Computed values

## ordered PtGe$_{0.5}$Si$_{0.5}$(010) surface (space group P2$_{1}$/m, no. 11), 7.3 Å thick film
PET-OMAD-S (machine-learned potential) results
surface energy γ: 1.50 J m⁻²

## α-beryllium sulfate, neutral F$_{i}$ center, 30-site supercell
DFT-PBEsol results
greatest distance moved by any host atom: 0.985 Å